Computed values

Within DFT (r2SCAN), a (11-20)-oriented film of NiF$_{3}$ (thickness ≈ 10 Å, Cl substituted for the outermost F) is found to have a maximum local spin moment of 1.687 μB. Ir$_{4}$Pt$_{2}$AlCo$_{5}$ (I4/mmm) was studied in PET-OMat-S (machine-learned potential), where its formation enthalpy equals -0.13 eV per atom. A (010)-oriented film of RuIrCo$_{3}$ (≈7-Å-thick layer with the outermost Co substituted by Mn, indices in the ordered crystal's lattice basis) was studied in DFT (PBEsol) (remark: doubtful), where its electronic density of states near the Fermi level (within about 0.2 eV) equals 1.364 states/eV per atom, its spin polarization ratio near the Fermi energy equals 5.33 % and its maximum local spin moment equals 3.134 μB. The (010) surface of CdHg4SeTe4 (Imm2) (6.8 Å film) was studied in hybrid DFT (HSE06), where its calculated min. direct gap equals 1.174 eV.